Simulation summary

Within GGA-PBEsol, the (001) facet of tetragonal rutile vanadium dioxide (4.2 Å film) is found to have a surface energy of 1.64 J/m².
Within PET-OMat-S (machine-learned potential), the (010) facet of NbMnB<sub>2</sub> (space group #38) (6.4 Å film) is found to have a surface energy of 3.09 J/m².
Within GGA-PBEsol, the (001) facet of ordered Zr<sub>0.5</sub>Ti<sub>0.5</sub>O<sub>2</sub> (space group #13) (10.2 Å film) is found to have a surface energy of 1.09 J/m².
The (100) facet of MnP-type palladium monosilicide (8.3 Å film) was studied in GGA-PBEsol, where its surface energy equals 1.81 J/m².
The (11-20) facet of AgGaNBr (space group #160) (5.0 Å film) was studied in r²SCAN, where its surface energy equals 0.62 J/m².
Within GGA-PBEsol, the (110) facet of L10 TiGa (21.6 Å film) is found to have a surface energy of 1.63 J/m².
The (100) facet of ordered Sn<sub>0.5</sub>Si<sub>0.5</sub>O<sub>2</sub> (space group #113) (9.1 Å film) was studied in PBE+D3(BJ) (remark: doubtful: it includes the strain energy of another functional's geometry), where its surface energy equals 1.14 J/m².
Within GGA-PBEsol, the (311) surface of CoCu2 (space group Fm-3m) (6.6 Å film) is found to have a surface energy of -0.34 J/m².